Sr3SnSe4 in R3m, gap: HSE06, wavelength: 589, thickness: 500; r²SCAN+rVV10 with independent particles and HSE06's gap; polarization anisotropy of the absorption onset: 0.15 eV; α at λ = 589 nm: 11.56 per μm; photovoltaic efficiency limit for an absorber thickness of 500 nm: 29.7 %; independent-particle electronic dielectric constant: 7.28
pyrite-type magnesium ditelluride, gap: HSE06, wavelength: 500, thickness: 500; r²SCAN with independent particles and HSE06's gap; polarization anisotropy of the absorption onset: 0.00 eV; α at λ = 500 nm: 13.39 per μm; photovoltaic efficiency limit for an absorber thickness of 500 nm: 12.1 %; independent-particle electronic dielectric constant: 8.40